First-principles data

Compound & Space group & System & Method & Lowest optical phonon at the zone centre (negative if imaginary) [cm⁻¹] \\
\hline
rhombohedral Cl6 Ge1 K2 Zn1 & R3, no. 146 & (10$\bar{1}$0) biaxial strain, ε$_{∥}$ = +3%, ε$_{⊥}$ = 0 & r2SCAN & 28.24 \\